DFT results

r2SCAN predicts that Cr incorporated on the Al site in amorphous aluminum-oxygen (40 at.% Al and 60 at.% O) (site average) (remark: the same calculation in HSE06 failed its lab check; a learned potential made the glass) has a transition level above valence band (+3/+2) of -0.92 eV, a transition level above valence band (+2/+1) of -0.24 eV, a transition level above valence band (+1/0) of 0.91 eV, a transition level above valence band (0/-1) of 3.54 eV and a transition level above valence band (+3/+1) of -0.58 eV.

HSE06 gives a vacant Zn site in zinc antimonite (P4$_{2}$/mbc) a transition level above valence band (+2/-1) of 0.90 eV, a transition level below conduction band (+2/-1) of 2.73 eV, a transition level above valence band (-1/-2) of 0.93 eV and a transition level below conduction band (-1/-2) of 2.70 eV.

HSE06 predicts that N on S's site in Cu2ZnSnSeS3 (P1) (site 1a at 0.11 0.65 0.74) (remark: further charges may be stable) has a transition level above valence band (0/-1) of 0.30 eV and a transition level below conduction band (0/-1) of 0.86 eV.

HSE06 gives Sb incorporated on the Sn sublattice in SnCdCu$_{2}$Te$_{2}$S$_{2}$ (Fmm2) a transition level above valence band (+1/0) of 0.22 eV, a transition level below conduction band (+1/0) of 0.34 eV, a transition level above valence band (0/-1) of 0.42 eV and a transition level below conduction band (0/-1) of 0.14 eV.